With r2SCAN+U, we obtain for K4Fe(P3O9)2·4H2O (P-1) (temperature: 100) (remark: without scattering by spins) a lattice thermal conductivity in its best direction at 100 K by the Boltzmann equation in r2SCAN+U of 1.74 W/(m K), a mean lattice thermal conductivity with one isotope of each element at 100 K by the Boltzmann equation in r2SCAN+U of 1.50 W/(m K), a lattice thermal conductivity along a at 100 K by the Boltzmann equation in r2SCAN+U of 1.49 W/(m K), a lattice thermal conductivity along b at 100 K by the Boltzmann equation in r2SCAN+U of 1.40 W/(m K) and a lattice thermal conductivity along c at 100 K by the Boltzmann equation in r2SCAN+U of 1.63 W/(m K).